Calculated properties

In the lab, Fe3O4 (Fd-3m) shows an ordered moment of 3.82 μB (single crystal, for Fe, 298 K, A (tetrahedral) site, 1.2% Ti, room temperature uncertain). With mBEEF, we obtain for Fe3O4 [I41/amd, No. 141] a mean density of states in a window of roughly ±0.4 eV centred on E_F of 0.500 states/eV per atom, a spin polarization near the Fermi level of -99.93 % and a maximum local spin moment of 4.048 μ_B.

With r2SCAN, we obtain for Ag2SnS2Te [Cmc21] a calculated VBM–CBM gap of 0.40 eV.

Calculations on Mn9Fe3Co2Ge2 [Pm, No. 6] with r2SCAN (remark: doubtful) yield a net magnetic moment μ of 1.81 Bohr magnetons per atom.

With r²SCAN+rVV10, we obtain for LiLa2FeO6 [R-3] (remark: not the ground state) a maximum local spin moment of 2.438 μ_B.

With PBEsol, we obtain for Cd2Hg2SeTe3 [Pm] a B_0 of 43 GPa.

Calculations on HfV2B6 [P6/mmm, No. 191] with SevenNet-l3i5 (machine-learned potential) (remark: without LO-TO splitting) yield a highest Γ-point phonon frequency of 920 cm-1.

With r²SCAN+SOC, we obtain for a neutral Sn vacancy (14-fold site) in Nb4Sn3 [I4/mmm] (35-atom cell) a mean density of states in a window of roughly ±0.4 eV centred on E_F of 0.595 states/eV per atom.

With rev-vdW-DF2, we obtain for Sb substituting for Se in P2Se [P21/m] (1 in 8) (remark: doubtful: the moment doesn't fit the electron count, so bands are partly filled on this k-mesh) a net magnetic moment of the simulation cell (spin only) of 0.789 μ_B and a maximum local spin moment of 0.145 μ_B.

With SevenNet-l3i5+D3(BJ) (machine-learned potential), we obtain for La2SiO5 [P21/c] a formation enthalpy of -3.42 eV/atom.

With r²SCAN+D3(BJ), we obtain for WVS3Se [P3m1] a lattice parameter along the a axis of 3.203 angstrom and a length of lattice vector c of 24.73 angstrom.

With PET-OMAD-S (machine-learned potential), we obtain for Ta4W3Mo4 [C2/m, No. 12] a VRH shear modulus G of 82.23 GPa, an isotropic Young's modulus in the Voigt–Reuss–Hill (VRH) scheme of 221.4 GPa, a ν_VRH of 0.346, a polycrystalline P-wave velocity of 4.754 km s⁻¹, a shear sound speed (polycrystalline) of 2.305 km s⁻¹ and a θ_D from elastic constants of 304.9 K.

Calculations on the neutral N vacancy (VN) (site 3 of 8) in ordered In0.25Ga0.125Al0.625N [Cm, No. 8] (32-atom simulation cell) with HSE06 yield a calculated E_gap (HOMO-LUMO) of 0.000 eV.